First-principles data

vdW-DF predicts that TaVPt6 [Cmmm] (biaxially strained by +2.4% in the (001) plane) has a density of states within about 0.2 eV of the Fermi energy of 0.635 states/eV per atom, a spin polarization near the Fermi level of 27.68 % and a maximum spin magnetic moment on a single atom of 1.247 μB.